Calculated properties

Task: estimate the SOGGA11 result for ordered Cd2Ge0.5Si0.5O4 (space group No. 10).
Answer: theoretical VBM–CBM gap 1.3 eV

Q: What does r2SCAN+rVV10 give for ordered CrSeCl0.5I0.5 (space group No. 25) (remark: doubtful)?
A: The electron effective mass is 0.58 m0.